Relaxed structures from a DFT study of these cases:
- bulk tetragonal (P42/nmc) ZrO2; clamped to the polar phase's lattice in its (100) plane, pseudocubic indices, fourfold axis in the plane along the polar phase's long axis
- bulk CsCl-type RuAl; stress-free
- a shorted capacitor of tetragonal (P42/nmc) ZrO2 (100) between RuAl(110) electrodes; 8 cation planes thick, clamped to the polar phase's lattice, pseudocubic indices, fourfold axis in the plane along the polar phase's long axis, CsCl-type RuAl strained to fit the film, abrupt single-domain model

They can include metastable forms, forms that only their symmetry keeps from distorting, and reference structures, such as a clean host or a free molecule. Many lattices were held, and may come from another functional. Learned potentials proposed many of the starting structures, and made any amorphous part.

A periodic stack of film and electrode (30 Al, 96 O, 30 Ru and 48 Zr atoms), relaxed in r2SCAN+rVV10 with its third lattice vector free:
204
Lattice="5.2694 0 0 0 15.1772 0 -0.5853 2.4045 30.9526" pbc="T T T"
Zr 0.011 0.088 0.008
Zr 2.602 2.504 0.039
Zr 0.07 9.985 0.043
Zr 0.219 5.077 0.063
Zr 2.782 7.488 0.073
Zr 2.738 12.543 0.052
O 4.23 3.686 1.094
O 1.648 8.94 1.13
O 1.167 11.46 1.072
O 4.199 13.783 1.085
O 1.534 13.971 1.101
O 3.794 1.152 1.303
O 1.145 1.342 1.317
O 3.944 6.218 1.266
O 3.82 11.252 1.295
O 1.614 3.836 1.398
O 1.284 6.406 1.364
O 4.274 8.746 1.399
Zr 0.049 12.604 2.424
Zr 0.014 2.555 2.516
Zr 2.752 5.066 2.538
Zr 2.631 15.12 2.46
Zr 0.102 7.526 2.606
Zr 2.752 10.021 2.553
O 1.688 11.346 3.717
O 1.083 13.849 3.718
O 3.729 13.865 3.684
O 1.696 1.151 3.84
O 4.319 1.275 3.842
O 3.748 3.762 3.759
O 4.334 6.29 3.849
O 1.164 8.816 3.786
O 4.34 11.357 3.79
O 1.098 3.684 3.888
O 1.706 6.242 3.879
O 3.771 8.829 3.885
Zr 2.729 12.606 5.005
Zr 0.097 15.149 5.02
Zr 2.716 2.469 5.052
Zr 0.119 4.996 5.116
Zr 2.737 7.535 5.136
Zr 0.083 10.085 5.067
O 1.115 1.208 6.344
O 4.318 3.736 6.335
O 1.129 11.348 6.308
O 3.753 11.332 6.301
O 1.691 13.867 6.29
O 4.322 13.85 6.264
O 3.751 1.22 6.357
O 1.692 3.74 6.369
O 1.138 6.277 6.379
O 3.775 6.276 6.381
O 1.69 8.812 6.358
O 4.342 8.813 6.364
Zr 0.08 2.465 7.608
Zr 2.721 5.001 7.628
Zr 0.088 7.544 7.639
Zr 2.737 10.092 7.608
Zr 0.078 12.616 7.57
Zr 2.711 15.125 7.582
O 4.327 11.324 8.842
O 3.749 13.842 8.825
O 1.688 1.199 8.885
O 4.323 1.207 8.887
O 1.124 3.725 8.896
O 3.758 3.735 8.881
O 1.688 6.262 8.897
O 4.321 6.275 8.9
O 1.125 8.793 8.915
O 3.748 8.801 8.873
O 1.688 11.331 8.876
O 1.117 13.855 8.866
Zr 2.719 2.467 10.149
Zr 0.088 4.997 10.142
Zr 0.077 10.087 10.139
Zr 2.714 12.621 10.143
Zr 2.713 7.548 10.153
Zr 0.1 15.129 10.151
O 1.137 1.188 11.447
O 3.765 1.209 11.409
O 1.674 3.712 11.445
O 4.318 3.735 11.406
O 1.117 6.253 11.414
O 3.752 6.272 11.419
O 4.311 8.798 11.392
O 1.106 11.318 11.423
O 3.746 11.329 11.405
O 1.686 13.843 11.445
O 4.334 13.841 11.368
O 1.668 8.772 11.466
Zr 0.064 2.454 12.69
Zr 2.737 4.981 12.664
Zr 0.063 7.526 12.651
Zr 2.699 10.096 12.667
Zr 0.07 12.61 12.72
Zr 2.748 15.131 12.711
O 3.699 13.72 13.844
O 3.723 3.634 13.883
O 1.672 6.24 13.931
O 4.303 6.219 13.918
O 3.709 8.758 13.914
O 1.658 11.316 13.946
O 4.407 16.238 13.873
O 1.749 1.183 14.05
O 1.107 3.69 14.035
O 1.068 8.751 14.02
O 4.286 11.282 13.98
O 1.106 13.831 14.035
Zr 0.097 5.028 15.193
Zr 2.654 7.548 15.188
Zr 0.018 10.04 15.228
Zr 2.689 12.604 15.245
Zr 2.671 2.541 15.316
Zr 0.177 15.185 15.307
O 3.877 1.285 16.407
O 4.207 3.822 16.367
O 3.838 6.367 16.43
O 1.143 11.242 16.445
O 4.269 13.899 16.381
O 1.251 6.196 16.472
O 4.1 8.864 16.497
O 1.507 8.701 16.563
O 3.794 11.386 16.629
O 1.617 13.75 16.618
O 1.558 3.68 16.685
O 1.272 16.317 16.67
Zr 0.002 7.452 17.597
Zr 2.608 10.066 17.635
Zr -0.049 2.507 17.672
Zr 2.798 5.064 17.738
Zr 0.091 12.608 17.754
Zr 2.881 15.052 17.762
O 3.562 3.336 18.732
O 4.787 5.808 18.735
O 3.569 13.337 18.723
O 4.59 15.884 18.726
O 1.53 11.441 18.936
O 0.077 8.938 18.985
Ru 1.461 5.714 19.984
Ru 3.469 8.696 20.121
Ru -0.244 10.802 20.122
Ru 1.629 13.581 20.139
Al 0.522 15.866 20.123
Al 2.473 3.382 20.193
Ru -0.059 3.279 20.288
Al 3.979 6.093 20.335
Al 1.029 8.253 20.367
Al 2.461 10.933 20.431
Al 4.325 13.308 20.373
Ru 3.113 15.964 20.394
Ru 1.615 2.003 22.128
Ru 3.325 4.619 22.218
Ru -0.159 14.707 22.231
Al 4.27 2.077 22.296
Al 0.71 4.649 22.304
Ru -0.155 7.141 22.289
Al 2.493 7.141 22.307
Ru 1.603 9.619 22.327
Al 0.712 12.137 22.302
Ru 3.364 12.143 22.308
Al 4.253 9.655 22.382
Al 2.454 14.587 22.364
Ru -0.203 3.32 24.298
Al 2.433 3.333 24.272
Ru 1.583 5.862 24.346
Al 4.241 13.455 24.312
Al 0.76 16.007 24.299
Ru 3.377 15.989 24.297
Al 4.202 5.857 24.387
Al 0.713 8.373 24.435
Ru 3.368 8.402 24.393
Ru -0.173 10.896 24.422
Al 2.453 10.881 24.376
Ru 1.598 13.406 24.358
Al 0.582 4.564 26.273
Ru -0.112 14.705 26.319
Al 2.511 14.744 26.332
Ru 1.659 2.106 26.398
Al 2.502 7.235 26.359
Al 0.708 12.183 26.445
Ru 3.351 12.198 26.383
Al 4.256 17.153 26.358
Ru -0.146 7.083 26.533
Al 4.185 9.6 26.528
Ru 1.584 9.69 26.508
Ru 3.222 4.54 26.567
Ru 1.828 5.725 28.196
Al 4.429 13.427 28.243
Ru -0.152 3.256 28.312
Al 0.68 15.969 28.309
Al 2.286 11.189 28.356
Al 0.629 8.529 28.452
Ru 1.637 13.682 28.501
Ru 3.326 15.882 28.518
Al 2.525 3.042 28.638
Al 4.418 5.722 28.621
Ru -0.235 10.908 28.665
Ru 3.394 8.048 28.763
O 3.573 13.966 29.748
O 3.746 4.042 29.836
O 0.419 5.819 29.947
O 3.256 11.28 29.889
O 1.252 3.158 29.978
O 1.535 8.211 30.013
